{"compound": "trigonal Ta4W2Mo3", "space_group": "P-3m1", "system": "(10-10)-oriented surface, 15.6 Å film", "method": "DFT (PBEsol)", "surface formation energy [J m⁻²]": 3.5}
{"compound": "MnAlF5", "space_group": "Cmcm", "system": "Cu substituting for Mn, 1 in 6", "method": "PBEsol+DMFT", "long-time d-shell moment in the paramagnet (maximum over sites) [μB]": 4.923, "max. d-shell μ_inst [μB]": 4.931}